First-principles data

Crystal; Space group; Case; Theory; Remark; Result
ZrO2; Pca21; Pt on Zr's site; r2SCAN meta-GGA; the spin is unsure; "unpaired-spin count for q = +2 2; unpaired-spin count for q = +1 1; unpaired-spin count for q = 0 0.0; unpaired-spin count for q = -1 1; unpaired-spin count for q = -2 0.0; unpaired-spin count for q = -4 0.0"
clean Ru(0001) surface; -; "Ru atom (in C12H13Ru; bonded to 8 C, and to 3 Ru of the surface) of reacted (benzene)(1,3-cyclohexadiene)ruthenium (split into C12H13Ru (on Ru) and H (on Ru)), surface concentration Γ = 0.99 nm⁻²"; r2SCAN ΔSCF on r2SCAN+rVV10 geometries; "its lab check passed, but had no case like this; other products may be lower; less sure for a transition metal in a compound"; "binding energy Eb of the ruthenium 3d5/2 level with respect to the Fermi energy after calibration to one experimental line 280.08 eV; Ru 3d5/2 chemical shift referenced to the substrate's own Ru 3d5/2 line 0.08 eV; initial-state part of BE(Ru 3d5/2) − BE(substrate Ru 3d5/2) -0.33 eV; final-state component of the Ru 3d5/2 CLS (referenced to the substrate line) 0.41 eV"
amorphous In-Ga-Zn-O (In:Ga:Zn = 5:1:3); -; Zn atom (bonded to 4 O at 1.94 to 2.07 Å), defect-free, melt-quenched sample 4; r2SCAN meta-GGA; "such values missed their lab check; a learned potential made the glass"; "⁶⁷Zn quadrupole coupling C_Q (eQV_zz/h) 19.1 MHz; ηQ 0.30"
wurtzite-structure Al0.67Sc0.33N with 8.33% of its cation sites occupied by B; -; (0001) film, εxx = εyy = -1%, single SQS cell (Al28Sc16B4N48); r2SCAN+rVV10; not checked against measurements; "unit-cell parameter a 3.213 Å; lattice parameter c 4.981 Å"
As2Se3 in non-crystalline form; -; reaction As-As + H2O → As-OH + H-As of one molecule with one As-As bond, at one 2.52 Å bond picked for a low transition state, with the attacked As bonded to 2 Se and 1 As, and the leaving As to 2 Se and 1 As at angles of 86° and 96° to the bond; r2SCAN+rVV10; "this method missed its lab check on reaction energies; a learned potential made the glass; other bonds change too; includes a lasting rearrangement of the glass"; "reaction Gibbs energy at 25 °C and 1 bar partial pressure of each gas 0.97 eV; reaction Gibbs energy at 400 °C and 1 bar partial pressure of each gas 1.55 eV; reaction Gibbs energy at 900 °C and 1 bar partial pressure of each gas 2.27 eV"
Si(111):H with one H per top Si; -; etch step (*Si)SiH(OH)2 + H2O(g) → *SiH + SiH(OH)3(g) (H2O breaking the last Si-Si back bond), 1.15 nm² surface cell; r2SCAN+rVV10; -; Si-H distance of the newly formed bond in the product 1.50 Å
amorphous In-Ga-Zn oxide (In:Ga:Zn = 2:1:3); -; "Zn atom (neighbours O at 1.89, 1.96 and 1.99 Å; nearest metal In at 2.78 Å; 1.56 Å from the defect) at an O vacancy (charge +1; the missing O was bonded to 1 In and 2 Zn; nearest metals Zn at 1.6 Å, In at 2.0 Å, Zn at 2.5 Å, Zn at 3.3 Å and Zn at 3.4 Å)"; r2SCAN meta-GGA; "not checked against measurements; a learned potential made the glass; the structure isn't a minimum in HSE06; it may ionize in a larger cell; the isotropic part lacks core polarization; this form is never the stable one in HSE06"; "⁶⁷Zn isotropic hf coupling 63.7 MHz; principal ⁶⁷Zn hyperfine coupling constant of smallest magnitude 55.2 MHz; zinc-67 principal hyperfine parameter A of intermediate magnitude 60.4 MHz; principal ⁶⁷Zn HFCC (largest in magnitude) 75.7 MHz"
the gas-phase reaction B(vinyl)Cl2 → BCl2 + vinyl; -; -; CCSD(T)//PBE0-D3(BJ); not checked against measurements; bond dissociation enthalpy (BDE) at 298 K 482.8 kJ mol⁻¹
amorphous Si3N4 with 4.3 NH2 and 4.3 NH per nm²; -; "MoO2Cl2 adsorbed on a full inhibitor layer of butanoic acid (bound by nPrCOOH + NH2* → C4H7O2* + NH3; 4.3 per nm²), 1.16 nm² cell"; r2SCAN+rVV10; "one patch of a glass that a learned potential made; the slab has a lower form"; "minimum interatomic distance between Mo of the adsorbed molecule and N of the substrate surface 2.22 Å; height of the precursor's Mo relative to the undisturbed layer's topmost non-H atom -3.1 Å; net Bader charge on the adsorbed molecule -0.21 e"
monoclinic HfO2; P21/c; F on O's site next to Sn on Hf's site, charge -1, on the O site with 3 Hf at 2.04 to 2.14 Å, atom: Hf with 6 O at 2.04 to 2.22 Å and 1 F at 2.19 Å, 2.2 Å from the defect; r2SCAN ΔSCF; "such values missed their lab check, which had only other elements; the frozen core may make Hf's shifts 10 to 20% too large"; "Hf 4f core-level shift relative to the perfect crystal -0.09 eV; initial-state term of ΔEB(Hf 4f) (defective minus perfect crystal) -0.03 eV; core-hole screening component of the hafnium 4f XPS chemical shift vs. the defect-free crystal -0.06 eV"
hydrogenated amorphous silicon nitride (SiN:H) with 20% H (modelled as Si44N62H26); -; one Xe atom, at one cell's bottleneck, in a ring of 7 Si and 7 N atoms, centred 1.71 Å from the nearest atom of the undisturbed glass, closest contact Xe to H 2.51 Å; rev-vdW-DF2 on r2SCAN+rVV10 geometries; "not checked against measurements; the glass is a bond-switching model; bonds of the glass change"; "gas permeation barrier, taken as the maximum insertion energy along the easiest path through the glass with respect to the free gas 5.63 eV; ETS − E_min for diffusion (TS: highest point of the easiest path through the glass, min: lowest-energy site) 4.19 eV"
initially bare AlN(10-10), after adsorbing 2.2 HF per nm²; -; 0.93 nm² cell; r2SCAN+rVV10; -; "mean Bader charge before modification of surface Al bonded to 1 F of the added atoms 2.43 e; average Bader charge on surface Al atoms with 1 added F, after surface modification 2.54 e; ⟨d(Al–N)⟩ of the intact back bonds before modification for surface Al bonded to 1 of the added F atoms 1.810 Å; average length of the unbroken Al–N back bonds after surface modification, for surface Al atoms with 1 added F attached 1.879 Å"
YAG (yttrium aluminum garnet); -; C_Al center, 24d site, 4-fold O coordination, mean distance 1.77 Å; HSE06 hybrid DFT; "the host's gap may be too narrow; this method missed its lab check"; "(−/+) defect level above the top of the valence band 5.09 eV; (−/+) defect level below the bottom of the conduction band 1.20 eV"
Pca2₁ Hf0.5Zr0.5O2 with 6.25% Gd on cation sites, compensated by vacancies on 1.56% of O sites; -; biaxially strained (0%) (001) film, single Hf15Zr15Gd2O63 SQS, coherent polarization reversal through the tetragonal structure; r2SCAN+rVV10; not checked against measurements; "activation barrier for ferroelectric switching 50.0 meV per formula unit; energy of the polarization-reversed state with respect to the starting state, for a fixed dopant arrangement 21.7 meV per formula unit; Ps along c (ΔP/2) 48.5 μC/cm2"
gas-phase conversion of MoO2Cl2 to MoO2(SiCl3)Cl via silylation by SiHCl3 with release of HCl; -; -; transition-state theory with Eckart tunneling on r2SCAN-D4//ωB97X-D3(BJ); not checked against measurements; "base-10 logarithm of the limiting high-pressure rate constant k∞ in cm³ molecule⁻¹ s⁻¹ at 100 °C -37.6; base-10 logarithm of the limiting high-pressure rate constant k∞ in cm³ molecule⁻¹ s⁻¹ at 200 °C -32.7; base-10 logarithm of the limiting high-pressure rate constant k∞ in cm³ molecule⁻¹ s⁻¹ at 300 °C -29.5; base-10 logarithm of the limiting high-pressure rate constant k∞ in cm³ molecule⁻¹ s⁻¹ at 400 °C -27.2"
tetragonal LuCu4Al8; I4/mmm; crystal structure from r2SCAN; r2SCAN + spin-orbit coupling + Boltzmann transport with a constant mean free path; "the same calculation in r2SCAN missed its lab check; a component's sign depends on the scattering that is assumed"; "low-field ordinary Hall constant at 295 K for a field applied along the a direction (positive if hole-like) 1.75 ×10⁻¹⁰ m³/C; low-field ordinary Hall coefficient RH at 295 K for B ∥ c -0.970 ×10⁻¹⁰ m³/C; direction-averaged initial slope dρ_H/dB of the ordinary Hall resistivity at 295 K (negative if electron-like) 0.841 ×10⁻¹⁰ m³/C"
clean (100) face of TiN versus amorphous Si3N4 carrying 4.3 NH2 and 4.3 NH groups per square nanometer; -; "initial uptake of RuO4 after the inhibitor thiophene (100 Pa; a layer with a one-molecule gap in each cell wherever it stays), 10 Pa precursor partial pressure"; transition-state theory on rev-vdW-DF2//r2SCAN+rVV10 (no better than guessing on published processes); "this method missed its lab check on sticking probabilities; first steps on ideal surfaces, not a film's selectivity; one patch of a glass that a learned potential made; the slab has a lower form; this approach missed its lab check on selectivity"; "log₁₀ of the uptake-rate ratio of TiN(100) to Si3N4 at 150 °C 9.5; log₁₀ of the uptake-rate ratio of TiN(100) to Si3N4 at 250 °C 9.0"
gaseous SiMe3(OEt)⁺; -; doublet, cation of: ethoxytrimethylsilane; ωB97X-D3(BJ); -; zero-point energy EZP 4.911 eV
the gas-phase reaction SiH3(NSi2H6) → SiH2(NSi2H6) + H; -; NSi2H6: disilylamido; a collision-limit estimate on PBE0-D3(BJ); not checked against measurements; "log10 of the upper limit to the high-pressure-limit rate constant (s⁻¹) at 200 °C -22.4; log10 of the upper limit to the high-pressure-limit rate constant (s⁻¹) at 300 °C -15.4; log10 of the upper limit to the high-pressure-limit rate constant (s⁻¹) at 400 °C -10.5"
protonolysis channel of the gas-phase TiBr4 + (CH3)2NNH2 reaction leading to Ti(CH3N(CH3)NH)Br3 + HBr; -; -; transition-state theory with Eckart tunneling on PBE0-D3(BJ)//ωB97X-D3(BJ); the same calculation in ωB97M-V missed its lab check on rates; "base-10 logarithm of the limiting high-pressure rate constant k∞ in cm³ molecule⁻¹ s⁻¹ at 100 °C -15.0; base-10 logarithm of the limiting high-pressure rate constant k∞ in cm³ molecule⁻¹ s⁻¹ at 200 °C -15.1; base-10 logarithm of the limiting high-pressure rate constant k∞ in cm³ molecule⁻¹ s⁻¹ at 300 °C -15.1; base-10 logarithm of the limiting high-pressure rate constant k∞ in cm³ molecule⁻¹ s⁻¹ at 400 °C -15.0"
gas-phase reaction CaI2 → CaI + I; -; -; ωB97M(2)//PBE0-D3(BJ); not checked against measurements; bond dissociation enthalpy (BDE) at 298 K 345.3 kJ mol⁻¹
V_O with 2 N substituting for 2 adjacent O, near the amorphous HfO2/amorphous InGaZn4O7 interface; -; 0.6 Å deep in a-InGaZn4O7, measured from interface 1; TASK; "one site in one model; a metastable level in HSE06; the glass itself may hold the carrier; a nearby site is lower; a lower state of another sort isn't counted; includes a wider rearrangement of the stack; an unsure charge correction; the same calculation in HSE06 missed its lab check"; defect level (+4/+3) above EV of a-InGaZn4O7 0.33 eV
SiO2/Si(111); -; "O atom (bonded to 2 Si at 1.63 to 1.67 Å with an angle of 138°; 3.7 Å from the defect's centre; 0.8 Å into the amorphous SiO2 from the interface) at a Si dangling bond (backed by three Si, a centre of the Pb family) (charge -1; 0.4 Å into the Si from the interface) in a stack"; r2SCAN ΔSCF on HSE06 geometries; "atoms' shifts narrowly missed their lab check; one small model of the interface"; O 1s CLS vs. the same atom with the defect absent -0.46 eV
free pair of neutral helium and xenon atoms; -; lowest state found, E_int/Vnn, with Vnn the nuclear repulsion energy; scalar-relativistic r2SCAN; this method missed its lab check on noble gases' repulsion below 80 eV; "screening function Φ(R = 0.35 Å) 0.149; screening function Φ(R = 0.4 Å) 0.123; screening function Φ(R = 0.45 Å) 0.104; screening function Φ(R = 0.5 Å) 0.0893; screening function Φ(R = 0.6 Å) 0.0660; screening function Φ(R = 0.7 Å) 0.0486"